r²SCAN gives V4O5 [I4/m, tetragonal] a magnetization M of 0.0 μB per atom.

r²SCAN+U predicts that Cu2FeO2(BO3) ludwigite has a maximum local magnetic moment of 4.01 Bohr magnetons and a magnetisation μ_0M of 0.00 T.

r²SCAN gives a (01-15) slab of NaGa2As2 [R-3m, rhombohedral] an electron work function of 4.0 eV.

r²SCAN gives CaLaCrO4F3 [Cc, monoclinic] a B_0 of 57 GPa.

strained cells' levels (r²SCAN, without spin-orbit coupling) gives TlInS2 [R-3m, rhombohedral] (temperature: 600, bands: hse06, carriers: electrons, doping: 19) a CBM deformation potential E_def of 2.2 eV.

r²SCAN gives Sc3C4 [P4/mcc, tetragonal] a mean atomic volume of 12 Å3/atom.

r²SCAN gives RbGdTi2O6 [Cmc2_1, orthorhombic] a heat of formation of -3.2 eV per atom.

phonons alone in r²SCAN, at 300 K gives γ-MoC [P-6m2, hexagonal] (spin-orbit: if heavy) a phonon-limited electrical resistivity at 300 K (r2SCAN, including any spin-orbit correction) of 8.43 micro-ohm cm and an electron mean free path at 300 K of 22.5 nm.